| compound | symmetry | case | theory | remark | result |
|---|---|---|---|---|---|
| H-covered InP(110) at a coverage of 8.2 H atoms/nm², starting from the clean surface | - | simulation cell with a 1.47 nm² cross-section parallel to the surface | r2SCAN+rVV10 | this method missed its lab check on level shifts | change in the vacuum level from the unmodified surface, with potentials aligned deep in the slab -0.18 eV |
| cyclo[C(CHC)CCCHCH]* on Ru(10-15) | - | - | r2SCAN+rVV10//rev-vdW-DF2 | the same calculation in rev-vdW-DF2 missed its lab check | formation energy referenced to gas-phase CH₄ and H₂ 7.46 eV |
| gaseous SbClBr2⁻ | - | doublet, anion of: dibromochloroantimony | ωB97X-D3(BJ) | - | harmonic wave number ν̃ of vibration 1 of 6 in order of increasing energy 28 cm-1; harmonic wave number ν̃ of vibration 2 of 6 in order of increasing energy 59 cm-1; harmonic wave number ν̃ of vibration 3 of 6 in order of increasing energy 113 cm-1; harmonic wave number ν̃ of vibration 4 of 6 in order of increasing energy 155 cm-1; harmonic wave number ν̃ of vibration 5 of 6 in order of increasing energy 168 cm-1; harmonic wave number ν̃ of vibration 6 of 6 in order of increasing energy 352 cm-1 |
| amorphous In-Ga-Zn oxide (In:Ga:Zn = 1:4:1) | - | O atom (bonded to 1 In and 2 Ga; 3.27 Å from the defect) at an O vacancy holding two H (charge +2; as one H on metal and a hydroxyl; the missing O was bonded to 1 In and 2 Ga; nearest metals Ga at 1.6 Å, Ga at 2.0 Å, In at 2.6 Å, Ga at 3.2 Å and Ga at 3.3 Å) | HSE06 on r2SCAN geometries | such values missed their lab check; a learned potential made the glass | NQCC C_Q for ¹⁷O 5.12 MHz |
| gas-phase dissociative electron attachment e⁻ + GeMe2F → GeMe2 + F⁻ | - | - | PBE0-D3(BJ)//ωB97X-D3(BJ) | not checked against measurements; a structure keeps a stray imaginary mode | thermochemical threshold Eth(0 K) 1.13 eV |
| aluminium arsenide | F-43m, No. 216 | (110) antiphase boundary, laterally displaced from the ideal structure | r²SCAN | not checked against measurements | fault energy per unit area 978 mJ/m² |
| GaN in the flat-layer P6_3/mmc-type hexagonal structure (planarity imposed), with Zn on 12.5% and Hf on 12.5% of cation sites | - | zero stress, one Ga₃₆Zn₆Hf₆N₄₈ special quasirandom structure (SQS) | HSE06 on r2SCAN+rVV10 geometries | not checked against measurements | total energy difference with respect to the wurtzite phase 313.7 meV per formula unit |
| otherwise H-covered Ge(110) | - | reaction SiCl4(g) → SiCl3* + Cl* (dissociative adsorption) at two bonded surface atoms (bare Ge and bare Ge), 1.36 nm² cell | transition-state theory on HSE06-D3(BJ)//r2SCAN+rVV10 with a ωB97M-V cluster correction | r2SCAN+rVV10 missed its lab check on barriers | log10 of the reaction rate per free site in s⁻¹ from the gas at 1 Torr and 300 °C -1.0; log10 of the reaction rate per free site in s⁻¹ from the gas at 1 Torr and 400 °C -0.6; log10 of the reaction rate per free site in s⁻¹ from the gas at 1 Torr and 500 °C -0.3; log10(k/s⁻¹) from the adsorbed state at 300 °C 6.0; log10(k/s⁻¹) from the adsorbed state at 400 °C 6.8; log10(k/s⁻¹) from the adsorbed state at 500 °C 7.5 |
| atomic Si on the mixed Al/Rh-terminated RhAl(110) surface | - | - | rev-vdW-DF2 | - | net QTAIM charge on the adsorbate 0.48 e; ΔWF on adsorption, 1.01 nm² per adsorbate -0.10 eV; highest harmonic wavenumber of the adsorbate 310 cm-1 |
| β-Si3N4(0001) with 6.0 Si-H and 6.0 NH per nm² | - | aniline adsorbed, 1.50 nm² cell | transition-state theory on r2SCAN+rVV10 | not checked against measurements | Arrhenius activation energy of molecular desorption at 250 °C 0.52 eV; log10(A_des / s⁻¹) for molecular desorption at 250 °C 16.9; common logarithm of k_des in s⁻¹ for the molecularly adsorbed species leaving intact at 150 °C 10.7; common logarithm of k_des in s⁻¹ for the molecularly adsorbed species leaving intact at 250 °C 11.9; common logarithm of k_des in s⁻¹ for the molecularly adsorbed species leaving intact at 350 °C 12.7 |
| a regular Si-Si bond near the interface of SiO2 on relaxed Si0.25Ge0.75(001) | - | 0.7 Å into the Si0.25Ge0.75 from interface 2, total charge 0, reaction: Si-Si + H2 → Si-H + H-Si | HISS | one path at one site in one model; not checked against measurements | ΔE = E_final − E_initial -0.39 eV |
| clean TiN(100) | - | C atom (bonded to H and 2 N) of intact adsorbed imidazole, areal coverage of 0.86 per square nanometer | RPBE ΔSCF on r2SCAN+rVV10 geometries | not checked against measurements; the hole is probably overscreened in this small cell | core-level C 1s binding-energy shift (relative to C bonded to H and 2 N in gaseous imidazole, after adding the adsorbate-free surface's work function) -2.56 eV |
| AlCl3 adsorbed on GaN(0001), with H on three in four of the top Ga atoms | - | molecularly adsorbed at 0.95 per nm² | rev-vdW-DF2//r2SCAN+rVV10 | not checked against measurements; partly dissociated, with a bond stretched by over 18%; the slab has an unscreened polarization field; counts from the monomer, though the vapour can be largely dimers; a bond of the surface opens | adsorbate binding energy Eb (more negative = stronger binding) -2.00 eV |
| gaseous Mo(NH2)3⁻ | - | triplet, anion of: triamidomolybdenum | PBE0-D3(BJ)//ωB97X-D3(BJ) | the singlet is spin-contaminated, so the true gap is probably about twice this | singlet–triplet splitting ΔEST (singlet minus triplet, no ZPE) 0.50 eV |
| reaction MoCp2* + O* → Mo(cyclo[CCHCHCHCH])(Cp)* + OH* on Mo(110) | - | - | harmonic transition-state theory on r2SCAN+rVV10//rev-vdW-DF2 | the same calculation in rev-vdW-DF2 missed its lab check on barriers | log10 of the forward rate constant in s⁻¹ at 200 °C, per site at unit coverages -2.5; log10 of the forward rate constant in s⁻¹ at 300 °C, per site at unit coverages 0.2; log10 of the forward rate constant in s⁻¹ at 400 °C, per site at unit coverages 2.1; log10 kb (s⁻¹ per site, unit coverages) at 300 °C 4.5 |
| CsCl-structured polycrystalline RuAl metallization line with a 1 nm insulating liner | - | trench twice as deep as wide, 295 K, diffuse walls, no grain boundaries | LAK + a Boltzmann-Landauer line model | not checked against measurements; some of the line model's inputs missed their lab checks | line resistance (12 nm trench width) 523 Ω/μm |
| SiBr₄* dissociation to SiBr₃* + Br* over the hexagonal MoSi₂(10-11) surface with Si termination | - | - | RPBE//rev-vdW-DF2 | the surface itself rearranges | transition-state energy referenced to the vapour-phase reactant 1.11 eV |
| amorphous InGaZnO₄ quenched at 270 K/ps | - | O atom (bonded to 2 Ga and 1 Zn; 3.53 Å from the defect) at an O vacancy (charge 0; the missing O was bonded to 1 In and 3 Zn; nearest metals In at 1.4 Å, Zn at 1.7 Å, Zn at 2.1 Å, Zn at 2.4 Å and Ga at 3.7 Å) | r²SCAN | not checked against measurements; a learned potential made the glass; with the core hole its sign may differ | initial-state O 1s core-level shift (CLS) from the mean O binding energy in the defect-free film 0.56 eV; initial-state ΔBE(O 1s) vs. the same atom without the defect 0.34 eV |
| Si(100)-(2×1) with two Cl atoms per dimer, one at each end | - | C atom (in CH3; bonded to 3 H, and to Si of the surface) of reacted InMe3 (split into C2H6ClIn (with Cl from the slab, with no bond to the surface) and CH3 (on Si)), areal coverage of 0.85 per square nanometer | HSE06 ΔSCF on r2SCAN+rVV10 geometries | its lab check passed, but had no case like this; other products may be lower | C 1s XPS peak position on a binding-energy scale zeroed at the adsorbate-free surface's vacuum level and calibrated with one measured line 289.47 eV |
| H at the Σ13 (431)[-111] symmetric tilt grain boundary in fcc Cu | - | substituting for Cu on the boundary plane, one solute atom per 0.98 nm² | r²SCAN | this method missed its lab check | segregation energy relative to an interstitial site in bulk Cu (negative = favorable segregation) -0.20 eV |
| a 4-atom Cu cluster on monolayer 1T-HfS2 | - | lowest form found, unreacted with the surface | GGA-PBEsol | the same calculation in r2SCAN+rVV10 missed its lab check | binding energy per atom relative to isolated adatoms (positive = bound) -0.40 eV; detachment energy of one atom to an isolated adatom -0.04 eV; E/atom above the bulk metal 1.19 eV; binding energy per atom relative to free atoms (positive = bound) 2.88 eV; dissociation energy into adsorbed 2-atom and 2-atom clusters -0.14 eV |
| water attack facilitated by HF(aq) on the SiN_x model cluster Si(OH)₃-NH₂ with rupture of the Si–N bond | - | with 3 extra explicit water molecules and 1 M etchant, via an associative route | LC-ωPBE-D3(BJ)/SMD//B3LYP-D4 | this method missed its lab check; another path, with a much lower barrier, may be taken instead; ωB97M-V's Si-N barriers are far below those from measured etch rates | Gibbs free energy of activation ΔG‡ at 25 °C for the greatest climb from the reactants or any previously reached minimum 16.9 kJ mol⁻¹; base-10 logarithm of the per-bond Eyring rate in s⁻¹ at 25 °C and an etchant concentration of 1 mol L⁻¹ 9.8 |
| bixbyite indium sesquioxide | - | substitutional rhenium impurity at the indium site, 24d Wyckoff site, 6-fold oxygen coordination, average distance 2.19 Å, chemical potentials equal to those of the pure elements | r2SCAN with HSE06 band edges | a lower state may be missing; not checked against measurements | ΔHf (EF = E_VBM + Eg/2) -1.26 eV; favored charge state for the Fermi level at the gap center 3 e |
| neutral Hf atom interacting with a neutral Os atom in vacuum | - | lowest of the calculated electronic states | scalar-relativistic r2SCAN | - | energy of the next electron configuration found above the lowest at 0.45 Å separation 0.10 eV; energy of the next electron configuration found above the lowest at 0.5 Å separation 0.26 eV; energy of the next electron configuration found above the lowest at 0.6 Å separation 0.13 eV; energy of the next electron configuration found above the lowest at 0.7 Å separation 0.05 eV; energy of the next electron configuration found above the lowest at 0.8 Å separation 0.01 eV; energy of the next electron configuration found above the lowest at 0.9 Å separation 0.18 eV |